Crystal; Symmetry; Case; Functional; Remark; Result; measured
Sr2CuO2Br; R-3m; H in an interstitial position (H_i); r2SCAN with HSE06 band edges; -; "transition level above valence band (+1/0) 2.00 eV; transition level below conduction band (+1/0) 2.18 eV; transition level above valence band (0/-1) 2.75 eV; transition level below conduction band (0/-1) 1.43 eV"; -
wurtzite CdS; -; In-on-Cd substitution (InCd); r2SCAN+rVV10 with HSE06 band edges; further charges may be stable; "transition level above valence band (+1/0) 2.20 eV; transition level below conduction band (+1/0) 0.03 eV"; CdS (P63mc): defect level below the conduction band 0.03 eV (for In, donor, on Cd site), defect level below the conduction band 33.8 meV (for In, donor, Cd site)
AlN; -; Be-vacancy pair (BeAl–VAl); HSE06 hybrid DFT; "Be_Al–v_Al(-4) may not be converged; Be_Al–v_Al can rearrange into a lower defect"; "transition level above valence band (-3/-4) 3.77 eV; transition level below conduction band (-3/-4) 1.83 eV"; -
BaLaAgSe2S; Cmcm; Mg-on-La substitution (MgLa); r2SCAN+rVV10 with HSE06 band edges; further charges may be stable; "transition level above valence band (0/-1) 0.36 eV; transition level below conduction band (0/-1) 1.95 eV"; -
wolframite-type InVO4; P2/c; V vacancy; HSE06 hybrid DFT; further charges may be stable; "transition level above valence band (+3/+2) 0.62 eV; transition level below conduction band (+3/+2) 2.42 eV; transition level above valence band (+2/+1) 1.10 eV; transition level below conduction band (+2/+1) 1.93 eV; transition level above valence band (+1/0) 1.43 eV; transition level below conduction band (+1/0) 1.61 eV"; -
Cu2HgSnSe3S; Cm; Fe-on-Sn substitution (FeSn); r2SCAN with HSE06 band edges; further charges may be stable; "transition level above valence band (0/-1) 0.06 eV; transition level below conduction band (0/-1) 0.35 eV"; -
PbSnTe2; R-3m; Pb vacancy; r2SCAN+rVV10 with HSE06 band edges; -; "transition level above valence band (0/-1) 0.00 eV; transition level below conduction band (0/-1) 0.66 eV; transition level above valence band (-1/-2) 0.00 eV; transition level below conduction band (-1/-2) 0.65 eV"; -
RbH2PO3; P21/c; Ba-on-Rb substitution (BaRb), 4e site (0.05, 0.02, 0.23); HSE06 hybrid DFT; -; "transition level above valence band (+1/-1) 5.98 eV; transition level below conduction band (+1/-1) 2.12 eV"; -